- BaBe3O4 (P-62c), on the lattice of SrBe3O4: DFT (PBE) total (electronic + ionic) dielectric constant 7.6
- W₂VGeSi₅ (Cm): MACE-MPA-0 (machine-learned potential) bulk elastic modulus 237 GPa
- NaFeMnO₄ (Imma), ε_[001] = +1.5%, uniaxial: PET-OMat-S (machine-learned potential) volume per atom 11.6 Å³ per atom
- AsSbSTe₂, nanosheet: RPBE (remark: doubtful) VBM depth below vacuum 5.57 eV
- Ga₅P₂AsSb₂ (Cm), ε_[001] = -4.5%, uniaxial: DFT (PBEsol) first-shell Ga bond distance (max.) 2.630 angstrom, mean transverse strain ε_trans 0.983 %
- hexagonal BaVSe₃, -3% (0001) biaxial strain: MACE-MPA-0 (machine-learned potential) energy difference ΔE with respect to the unstrained lattice 12.16 meV atom⁻¹, mean in-plane normal stress in the tension-positive convention -2.797 GPa
- BaSnHfZrO₆ (R3m): MACE-MPA-0 (machine-learned potential) (remark: without LO-TO splitting) ω_max(Γ) 763 cm⁻¹
- GeSnO₂ (P2₁/m): RPBE+D3 calculated lowest direct bandgap 1.983 eV